Computed values

When hexagonal YRu$_{2}$Cu$_{3}$ in P6/mmm is calculated with r2SCAN, the N(E) within ~0.2 eV of E$_{F}$ is 0.814 states/eV per atom, the isotropic shear modulus μ (Hill approximation) is 59.85 GPa, the Hill Young's modulus E$_{H}$ is 159.5 GPa, the C11 is 224.9 GPa, the C12 is 136.6 GPa and the C13 is 102.1 GPa.